Simulation summary

- TiSnS3Se [#44]: HSE06 hybrid DFT (remark: doubtful) computed band gap 0.3 eV
- W2Pt2AgAu [Imma]: HSE06 hybrid DFT computed band gap 0.0 eV
- NbPo2H [#160], 2D sheet, 3 layers thick: rev-vdW-DF2 computed band gap 0.7 eV
- Sr2NiH5 [#107], (100) surface, film 10.3 angstroms in thickness: HSE06 hybrid DFT computed band gap 0.0 eV
- MgZr3Co2 [P4/mmm], (110) surface, 6.5 Å film: HSE06 hybrid DFT computed band gap 0.0 eV
- RbCl2 [#2]: DFT (PBEsol) computed band gap 2.7 eV
- Co2B [#140]: HISS computed band gap 0.0 eV; vs observed: band gap = 0 eV (a metal, no gap)
- CdZn3Te4 [#25]: DFT (PBEsol) computed band gap 1.0 eV